Crystal; Symmetry; System; Theory; Remark; Result
AuPbSeF; P4/nmm; -; PBEsol; -; lowest optical phonon at the zone centre (negative if imaginary) -70.37 cm⁻¹
ZrTaSe2Te2; P-3m1; -; rVV10; -; lowest optical phonon at the zone centre (negative if imaginary) 25.08 cm⁻¹
Sr5Pd; P4/mmm; -; SevenNet-0 (machine-learned potential); -; lowest optical phonon at the zone centre (negative if imaginary) 24.04 cm⁻¹
vanadium titanium niobium oxide VTi2NbO8; Cmm2; -; PET-OMat-S (machine-learned potential); -; lowest optical phonon at the zone centre (negative if imaginary) -27.96 cm⁻¹
barium lead titanium oxide BaPbTi2O6; Pmm2; -; PBEsol; -; lowest optical phonon at the zone centre (negative if imaginary) -39.94 cm⁻¹
MgPdAu6 intermetallic; I4/mmm; -; PBEsol; -; "lowest optical phonon at the zone centre (negative if imaginary) 54.74 cm⁻¹; reflectance at 589 nm 60.11 %; extinction coefficient at 589 nm 3.238; extinction coefficient at 193 nm 1.520"
HfZrS2Te2; -; isolated sheet; r2SCAN; doubtful: the k-mesh, or the interpolation on it, may be too coarse; lowest optical phonon at the zone centre (negative if imaginary) -104.3 cm⁻¹
Ta3TiCr2Pt2; I4mm; -; PBEsol; -; lowest optical phonon at the zone centre (negative if imaginary) 57.86 cm⁻¹
Fe2SbO; Imma; -; CHGNet 0.3.0 (machine-learned potential); -; lowest optical phonon at the zone centre (negative if imaginary) -144.7 cm⁻¹
Sc4PtAu2Ga intermetallic; R-3m; -; PET-OMat-S (machine-learned potential); -; lowest optical phonon at the zone centre (negative if imaginary) 20.10 cm⁻¹
Ca2CrO3I; P4/nmm; -; rVV10; -; lowest optical phonon at the zone centre (negative if imaginary) -61.27 cm⁻¹
LaAuCu4; F-43m; -; PBEsol; -; lowest optical phonon at the zone centre (negative if imaginary) 82.39 cm⁻¹
Y2Al3BN6; R3; -; PET-OMat-S (machine-learned potential); -; lowest optical phonon at the zone centre (negative if imaginary) 117.4 cm⁻¹
Al8P5Sb3; Amm2; -; PBEsol; -; lowest optical phonon at the zone centre (negative if imaginary) 46.41 cm⁻¹
calcium niobium iron sulfide Ca3NbFe2S9; P-3m1; -; PET-OMat-S (machine-learned potential); -; lowest optical phonon at the zone centre (negative if imaginary) -143.3 cm⁻¹
GeSn3TeSe3; Amm2; -; PET-MAD-S 1.6 (machine-learned potential); -; lowest optical phonon at the zone centre (negative if imaginary) -91.32 cm⁻¹
COS; R3m; -; r2SCAN+D3(BJ); -; lowest optical phonon at the zone centre (negative if imaginary) 103.5 cm⁻¹
FeCo3Pd3; R3m; -; EAM (force field); -; lowest optical phonon at the zone centre (negative if imaginary) 46.74 cm⁻¹
tin antimonide Sn3Sb; I-42d; -; PBEsol; -; lowest optical phonon at the zone centre (negative if imaginary) 24.55 cm⁻¹
C2H6N10S2; P-1; at a pressure of 4.5 GPa; HSE06+D3(BJ); doubtful: the cell isn't fully relaxed; lowest optical phonon at the zone centre (negative if imaginary) 116.6 cm⁻¹
MoAsP; P2/c; -; PET-MAD-S 1.6 (machine-learned potential); -; lowest optical phonon at the zone centre (negative if imaginary) 116.2 cm⁻¹
FeNiCu2 intermetallic; I-4m2; -; EAM (force field); -; lowest optical phonon at the zone centre (negative if imaginary) 174.8 cm⁻¹
La2Ru3CoIn4 intermetallic; P-4m2; -; PET-OMat-S (machine-learned potential); -; lowest optical phonon at the zone centre (negative if imaginary) -41.87 cm⁻¹
CuNbO3; P21/c; -; MACE-MPA-0+D3(BJ) (machine-learned potential); -; lowest optical phonon at the zone centre (negative if imaginary) 48.58 cm⁻¹
CFN; Pmmn; at a pressure of 1.5 GPa; r2SCAN+D3(BJ); -; lowest optical phonon at the zone centre (negative if imaginary) 46.37 cm⁻¹
yttrium manganese cobalt germanide Y2Mn3CoGe4; P-4m2; -; PET-OMat-S (machine-learned potential); -; lowest optical phonon at the zone centre (negative if imaginary) 82.41 cm⁻¹
Ag8Cu; P-3m1; -; GFN1-xTB (tight binding); -; lowest optical phonon at the zone centre (negative if imaginary) 23.72 cm⁻¹
C16H8N2; P-1; at 1 GPa; rVV10; -; lowest optical phonon at the zone centre (negative if imaginary) 65.26 cm⁻¹
Ti4IrNi3 intermetallic; R-3m; -; HSE06; -; lowest optical phonon at the zone centre (negative if imaginary) -116.6 cm⁻¹
Cs2GeClBr3; Immm; -; PBEsol; -; lowest optical phonon at the zone centre (negative if imaginary) -91.05 cm⁻¹
niobium selenide Nb5Se2; I4/mmm; -; HSE06+D3(BJ); -; lowest optical phonon at the zone centre (negative if imaginary) 21.96 cm⁻¹
C26H26S2; P-1; at a pressure of 4 GPa; rVV10; -; lowest optical phonon at the zone centre (negative if imaginary) 81.65 cm⁻¹